First-principles data

formula & case & functional & remark & thermochemical threshold energy at 0 K [eV] \\
\hline
gas-phase ion-pair formation e⁻ + Ir(MeCp)(C4H6) → Ir(MeCp)⁻ + 1,3-C4H6⁺ + e⁻ & ligand: butadiene & PBE0-D3(BJ)//ωB97X-D3(BJ) & not checked against measurements & 12.45 \\
gas-phase dissociative electron attachment e⁻ + Zr(NH2)3(NMe2) → Zr(NH2)2(NMe2) + NH2⁻ & - & r2SCAN-D4//ωB97X-D3(BJ) & not checked against measurements & 3.46 \\
appearance of H⁺ from gaseous ScHCl$_{2}$ under electron impact (co-products: ScCl$_{2}$ + 2 e⁻) & - & B2GP-PLYP-D3(BJ)//ωB97X-D3(BJ) & not checked against measurements & 16.62 \\
gas-phase dissociative electron attachment e⁻ + WO2Me → WO2 + CH3⁻ & - & r2SCAN-D4//ωB97X-D3(BJ) & not checked against measurements & 3.47 \\
gas-phase ion-pair formation e⁻ + Ir(OMe)2 → Ir(OMe)⁻ + OCH3⁺ (rearranged) + e⁻ & - & ωB97M-V//ωB97X-D3(BJ) & not checked against measurements; a ground state's spin is unsure & 9.35 \\
the gas-phase dissociative ionization e⁻ + IrI2 → IrI + I⁺ + 2 e⁻ & - & ωB97M-V//ωB97X-D3(BJ) & not checked against measurements; includes a large, rough spin-orbit shift & 12.92 \\
gas-phase dissociative ionization e⁻ + BMe2(NSi2H6) → BMe(NSi2H6) + CH3⁺ + 2 e⁻ & - & CCSD(T)//ωB97X-D3(BJ) & not checked against measurements & 14.12 \\
gas-phase dissociative ionization e⁻ + [Cu(iPr-amd)]2 → Cu(iPr-amd)⁺ + Cu(iPr-amd) + 2 e⁻ & iPr-amd: N,N'-diisopropylacetamidinato & ωB97M-V//ωB97X-D3(BJ) & not checked against measurements & 10.81 \\
the gas-phase dissociative electron attachment e⁻ + ZrCp2 → ZrCp + Cp⁻ & - & ωB97M-V//ωB97X-D3(BJ) & not checked against measurements; a ground state's spin is unsure & 3.14 \\
the gas-phase dissociative ionization e⁻ + WCpH → WCp + H⁺ + 2 e⁻ & - & B2GP-PLYP-D3(BJ)//ωB97X-D3(BJ) & not checked against measurements; a ground state's spin is unsure; a structure keeps a stray imaginary mode & 17.10 \\
the gas-phase dissociative electron attachment e⁻ + CF3CH2OCF2CHF2 → CHF2CF2OCHCF3 + H⁻ & parent molecule: 1,1,2,2-tetrafluoroethyl 2,2,2-trifluoroethyl ether & PBE0-D3(BJ)//ωB97X-D3(BJ) & not checked against measurements & 3.48 \\
the gas-phase ion-pair formation e⁻ + BMe2(NSi2H6) → BMe(NSi2H6)⁺ + CH3⁻ + e⁻ & - & r2SCAN-D4//ωB97X-D3(BJ) & not checked against measurements & 9.71 \\